compound; system; functional; remark; net W atom uptake per ALD cycle at 100 °C [atoms/nm²]; net W atom uptake per ALD cycle at 200 °C [atoms/nm²]; net W atom uptake per ALD cycle at 300 °C [atoms/nm²]; net W atom uptake per ALD cycle at 400 °C [atoms/nm²]
thermal (plasma-free) ALD of W on the (110) face of tungsten with each W((CH3)3CN)2(N(CH3)2)2 dose followed by a dose of CH3CH2OH; doses: 10 Pa for 2 s then 100 Pa for 10 s, with 5 s purges; a mean-field microkinetic model on rev-vdW-DF2 (worse than guessing on published processes); "this model missed its lab check; the model has no sink for the precursor's carbon, so any that stays limits growth; no growth of W, with solid C favoured; that may be false, as this functional puts deposition too far uphill"; 0.00; 0.00; 0.00; 0.00